Computed values

C3Nb2Ta2Ti2 (space group C2/m, #12) (-0.75% equibiaxial strain in (001)) was studied in r2SCAN meta-GGA, where its first-shell Ta bond distance (max.) equals 2.174 Å and its perpendicular strain ε⊥ along the (001) normal equals 0.634 %.
Within r2SCAN meta-GGA, orthorhombic Ni3Ta (-0.5% equibiaxial strain in (001)) is found to have a first-shell Ta bond distance (max.) of 2.620 Å and a perpendicular strain ε⊥ along the (001) normal of 0.453 %.